low-density a-InGaZnO4 (ρ = 5.24 g/cm³), O atom (bonded to 1 In, 1 Ga and 2 Zn at 1.94 to 2.20 Å), quenched sample no. 7, free of defects / HSE06 on r2SCAN geometries (remark: such values missed their lab check; a learned potential made the glass) / ¹⁷O quadrupolar coupling constant C_Q: 2.93 MHz